Calculated properties

compound & space group & method & result & experiment \\
\hline
Ca2PbCl6 & P-31m & HSE06+D3 & density ρ 3.094 g/cm3; mean nearest-neighbour (NN) spacing 2.773 Å; lattice parameter a 7.261 Å; lattice parameter c 5.878 Å; average nearest-neighbor distance at the 3-coordinate Cl site 2.804 Å & - \\
tetragonal Fe5Sn2Ge (iron tin germanide) & I4/mmm, tetragonal & DFT (PBEsol) & density ρ 9.473 g/cm3; mean nearest-neighbour (NN) spacing 2.560 Å; lattice parameter a 5.869 Å; lattice parameter c 5.997 Å; average nearest-neighbor distance at the 8-coordinate Sn site 2.560 Å & - \\
tetragonal Pd5PbP (palladium lead phosphide) & P4/mmm, tetragonal & DFT (r2SCAN) & density ρ 11.29 g/cm3; mean nearest-neighbour (NN) spacing 2.537 Å; lattice parameter a 3.976 Å; lattice parameter c 7.162 Å; average nearest-neighbor distance at the 12-coordinate Pb site 2.909 Å & - \\
monoclinic Sn2PN3 & P21, monoclinic & DFT (r2SCAN) & density ρ 6.378 g/cm3; mean nearest-neighbour (NN) spacing 1.787 Å; lattice parameter a 5.371 Å; cell parameter along the b axis 5.424 Å; lattice parameter c 5.550 Å; conventional unit-cell parameter β 91.25 degrees & - \\
ilmenite NiTiO3 & - & DFT (PBEsol) & density ρ 5.240 g/cm3; mean nearest-neighbour (NN) spacing 1.900 Å; lattice parameter a 4.999 Å; lattice parameter c 13.58 Å; average nearest-neighbor distance at the 4-coordinate Ni site 2.022 Å & density 5 g/cm³ (hexagonal, 298 K), a = 5.039, c = 13.811 Å (ilmenite type) \\
orthorhombic Ru-In compound RuIn2 & Fddd, orthorhombic & DFT (PBEsol) & density ρ 10.24 g/cm3; mean nearest-neighbour (NN) spacing 2.773 Å; lattice parameter a 5.173 Å; cell parameter along the b axis 8.774 Å; lattice parameter c 9.454 Å; average nearest-neighbor distance at the 10-coordinate Ru site 2.883 Å & - \\
orthorhombic In4SnSb2Se & Aem2, orthorhombic & DFT (r2SCAN) & density ρ 5.452 g/cm3; mean nearest-neighbour (NN) spacing 2.784 Å; lattice parameter a 9.268 Å; cell parameter along the b axis 9.249 Å; lattice parameter c 12.80 Å & - \\
TaGaF3 & Pm-3m & DFT (r2SCAN) & density ρ 6.834 g/cm3; mean nearest-neighbour (NN) spacing 2.281 Å; lattice parameter a 4.213 Å; average nearest-neighbor distance at the 6-coordinate Ta site 2.106 Å & - \\
orthorhombic Pd-Co-Sn compound PdCo2Sn2 & Pmma, orthorhombic & DFT (PBEsol) & density ρ 9.936 g/cm3; mean nearest-neighbour (NN) spacing 2.554 Å; lattice parameter a 5.314 Å; cell parameter along the b axis 4.130 Å; lattice parameter c 7.032 Å; average nearest-neighbor distance at the 12-coordinate Pd site 2.783 Å & - \\
trigonal TiPt2S2Se4 & P3m1, trigonal & r2SCAN+D3(BJ) & density ρ 7.200 g/cm3; mean nearest-neighbour (NN) spacing 2.473 Å; lattice parameter a 3.615 Å; lattice parameter c 16.66 Å; average nearest-neighbor distance at the 6-coordinate Ti site 2.516 Å & - \\
tetragonal Y-Hf-Ni compound Y4HfNi5 & P4/mmm, tetragonal & DFT (r2SCAN) & density ρ 7.470 g/cm3; mean nearest-neighbour (NN) spacing 2.830 Å; lattice parameter a 3.307 Å; lattice parameter c 16.82 Å; average distance from the Ni site to its first coordination shell 3.049 Å & - \\
tetragonal Li2BaSiSe4 & I-42m, tetragonal & hybrid DFT (HSE06) & density ρ 4.093 g/cm3; mean nearest-neighbour (NN) spacing 2.494 Å; lattice parameter a 6.922 Å; lattice parameter c 8.387 Å; average nearest-neighbor distance at the 4-coordinate Li site 2.636 Å & density 4.16 g/cm³ (tetragonal, calculated from X-ray cell), a = 6.921, c = 8.253 Å (tetragonal) \\
TiTa2Nb6 & P-31m & DFT (r2SCAN) & density ρ 9.984 g/cm3; mean nearest-neighbour (NN) spacing 2.818 Å; lattice parameter a 8.074 Å; lattice parameter c 2.849 Å; average nearest-neighbor distance at the 14-coordinate Nb site 3.047 Å & - \\
monoclinic AlGaTe2 (aluminum gallium telluride) & Cm, monoclinic & HSE06+D3 & density ρ 4.662 g/cm3; mean nearest-neighbour (NN) spacing 2.564 Å; lattice parameter a 7.084 Å; cell parameter along the b axis 12.27 Å; lattice parameter c 8.972 Å; conventional unit-cell parameter β 105.3 degrees & - \\
rhombohedral Sc3InTe6 (scandium indium telluride) & R3m, rhombohedral & r2SCAN+D3(BJ) & density ρ 5.539 g/cm3; mean nearest-neighbour (NN) spacing 2.879 Å; lattice parameter a 4.156 Å; lattice parameter c 61.04 Å; average nearest-neighbor distance at the 6-coordinate Sc site 2.946 Å & - \\
rhombohedral Ga6BP6Sb & R3m, rhombohedral & DFT (r2SCAN) & density ρ 4.342 g/cm3; mean nearest-neighbour (NN) spacing 2.299 Å; lattice parameter a 3.838 Å; lattice parameter c 66.25 Å; average nearest-neighbor distance at the 4-coordinate B site 2.209 Å & - \\